Calculated properties

revPBE predicts that MgZn5S3Se3 in #156 (remark: doubtful: it includes the strain energy of another functional's geometry) has an E_form of -0.81 eV atom⁻¹. PET-OMAD-S (machine-learned potential) gives GeSi5C6 in #156 an E_form of -0.15 eV atom⁻¹.